Computed values

[RPBE] (001) Au₉Ti₂₄N₁₆ surface (space group Cm, No. 8) (remark: on (001), O next to Au, H to Au and Ti): dissociative chemisorption energy of H₂O with fragments on neighbouring sites at the RPBE level = 1.56 eV
[RPBE] tricobalt boride (Co₃B) (space group I4̄, No. 82), (110) facet (remark: on (110), next to Co): dissociative chemisorption energy of H₂O with fragments on neighbouring sites at the RPBE level = -0.34 eV
[RPBE] Mg2Ti3Pd17Au6 (space group P-1), (001) surface (remark: on (001), O next to Au and Pd, H to Pd): dissociative chemisorption energy of H₂O with fragments on neighbouring sites at the RPBE level = 1.28 eV